K2SiH3Br (space group R3m) was studied in DFT (PBE), where its calculated VBM–CBM gap equals 3.05 eV.